First-principles data

MoGe2O6(001) (C2/c) (t_film = 10.6 Å) was studied in DFT-LDA (remark: doubtful: the run may have ended in a false, metastable or unconverged electronic or spin state), where its work function equals 5.17 eV.
Zn on the Cu site in Fe2Cu2Ba3O5Se2 (Fmmm) (substitution level 1/4) was studied in DFT (PBEsol) (remark: not the ground state; doubtful: it relaxed to a cell whose proportions differ from the given one's by over 8%), where its substitution energy equals -0.37 eV.
Within hybrid DFT (HSE06), Sn3Au3CuIn2(11-20) (P3m1) (t_film = 4.6 Å) is found to have a theoretical band gap of 0.00 eV.
Cu2FeMnTe4 (P-42m) was studied in WC (remark: not the ground state), where its net magnetic moment equals 0.77 μB per atom.
Within DFT (PBEsol), NiRh3La2 (R-3m) is found to have a density of states within about 0.4 eV of the Fermi level of 0.633 states/eV per atom.
A neutral Se vacancy (next to 1 Mo and 2 V) in VMoSe4 (Pmma) (cell size N_atoms = 24) was studied in PBEsol+DMFT, where its largest lasting moment of a d shell in the paramagnet equals 0.669 μB and its largest instantaneous moment of a d shell equals 1.951 μB.
Ir substituting for Pb in α-PbO (P4/nmm) (1 in 16) was studied in DFT-LDA, where its net spin moment of the cell equals 1 μB.
CuNiSb2(10-10) (P-3m1) (t_film = 3.5 Å) was studied in PET-MAD-S 1.6 (machine-learned potential), where its surface energy equals 0.62 J/m².
Within SevenNet-l3i5 (machine-learned potential), a 2D slab of MoZrTe4 (Cm) (layer number N = 1) (remark: doubtful: it includes the strain energy of another functional's geometry) is found to have a formation energy of -0.52 eV per atom.
Within r2SCAN+rVV10, Pb on the Ga site in GaMnGe (P4/nmm) (substitution level 1/8) is found to have a density of states within about 0.4 eV of the Fermi level of 0.444 states/eV per atom, a spin polarisation near the Fermi level of -27.09 % and a largest spin moment on one atom of 3.532 μB.
Within OFR2, CuSc3Mg2 (P4/mmm) is found to have a theoretical band gap of 0.00 eV.
Within MACE-MPA-0 (machine-learned potential), ordered BaSe0.6S0.2Te0.2 (Imm2) is found to have a shear modulus (Hill average) of 22.43 GPa, a Young's modulus (Hill average) of 56.23 GPa, a highest zone-centre vibration of the computed cell of 184.0 cm⁻¹, an energy of mixing from Ba5Se4Te and Ba5S4Te in the Immm structure of 4.495 meV/atom, a Poisson's ratio (Hill average) of 0.253 and a longitudinal speed of sound in a polycrystal of 3.778 km/s.
CoSi63 (R3) was studied in DFT (r2SCAN), where its lattice constant a equals 18.77 Å and its lattice constant c equals 11.41 Å.
Bi2V3Hf (Cmcm) was studied in DFT (r2SCAN) (remark: doubtful), where its net magnetic moment equals 0.14 μB per atom.
Sb3Te2(11-20) (R-3m) (t_film = 10.5 Å) was studied in DFT (PBEsol), where its theoretical band gap equals 0.00 eV.
HgS (C2) was studied in r2SCANh, where its theoretical band gap equals 2.03 eV. Experiment gives HgS (trigonal) a band gap of 2.0 eV (approximate value).